Computed values

tetragonal WSi2 (space group I4/mmm) | rev-vdW-DF2 | theoretical band gap: 0.00 eV; vs observed: WSi2 (hexagonal, P6222): band gap 0.4 eV (film, thermal gap from intrinsic region above 800 K, metastable phase, sheet resistivity vs temperature)
RbPbI₂Br (space group P4/mmm, no. 123), P = 2 GPa | PBE0@PBE | theoretical band gap: 2.35 eV
ordered In₀.₅Al₀.₅P (space group P3m1, no. 156) | GW (G0W0@PBE) | theoretical band gap: 2.11 eV; vs observed: In0.5Al0.5P (alloy, F-43m): smallest direct gap 2.61 eV (film, 6e+17 carriers per cm³, p-type cladding layer in laser structure, photoreflectance)
ordered Sn₀.₁₂₅Ge₀.₁₂₅Si₀.₇₅ (space group P4̄2m, no. 111) | B3PW91 | theoretical band gap: 1.17 eV